Calculated properties

We ran GFN1-xTB (tight binding) on Ti4VCN4 (R3m, rhombohedral) (+1% strain along [0001], no Poisson relaxation) and found that its strain energy is 1.323 meV atom⁻¹ and its σ_uniaxial (tensile > 0) is 3.554 GPa.
We ran PBEsol on NaCu3O2 (R-3m, rhombohedral) (remark: doubtful) and found that its cell length c is 8.279 Å and its average nearest-neighbor distance at the 2-coordinate Na site is 2.200 Å.
When MgMnF4 (Cmmm, orthorhombic) (+3% strain along [010], no Poisson relaxation) is calculated with RPBE, the max. atomic spin moment m_s is 4.682 μB, the strain energy is 5.449 meV atom⁻¹ and the σ_uniaxial (tensile > 0) is 4.154 GPa.
We ran MACE-MPA-0 (machine-learned potential) on ZrVN (Pmn21, orthorhombic) and found that its Hill shear modulus is 61.63 GPa, its VRH Young's modulus is 166.1 GPa, its polycrystalline Poisson's ratio ν (Hill average) is 0.347, its longitudinal acoustic velocity (polycrystalline average) is 6.347 km s⁻¹, its aggregate shear-wave velocity V_S is 3.069 km s⁻¹ and its Debye temperature from elastic constants is 434.4 K.
When a free-standing 2D crystal of SnSSe (ε_yy = +1.5%, other strain components zero, y in-plane and ⊥ shortest lattice vector) is calculated with HSE06@PBE (remark: doubtful), the ionization energy is 6.9 eV.
When Cd4SSe2Te (Pm) (+1% biaxial strain in the (001) plane) is calculated with r2SCAN, the maximum first-shell Se–neighbour separation r_max is 2.695 Å and the strain component in the direction normal to (001) is -1.092 %.
We ran vdW-DF on SrAl2TiO6 (R32, rhombohedral) and found that its effective mass of electrons is 1.33 m_e.
We ran GLLB-SC on NaC (disodium acetylide) (I41/acd, tetragonal) and found that its theoretical band gap is 6.4 eV.
We ran PBE+U on Mg2MnMoO6 (P21/c, monoclinic) and found that its formation energy from the elements is -2.4 eV atom⁻¹.
We ran GLLB-SC on GeSiO4 (P21, monoclinic) (under 4 GPa pressure) and found that its theoretical band gap is 7.9 eV.
When NbVO5 (Cm, monoclinic) (biaxial ε_∥ = -1.5%, (001) plane) is calculated with PBEsol (remark: doubtful), the strain component in the direction normal to (001) is 1.768 %.
When Sc4GaN5 (R-3m, rhombohedral) is calculated with PBE, the effective mass of electrons is 0.32 m_e.